First-principles data

Formula  Symmetry  Method  Remark  Magnetic moment per atom [μB/atom]
TiOF2  P4mm, no. 99  rev-vdW-DF2  -  0.00
Zn2Br7Cl  C2/c, no. 15  r2SCAN+rVV10  -  0.00
elpasolite AlLiNa2H6  -  r2SCAN meta-GGA  -  0.00
Bi6NdBa  Fm-3m, no. 225  r2SCAN+rVV10  4f moments left out  0.00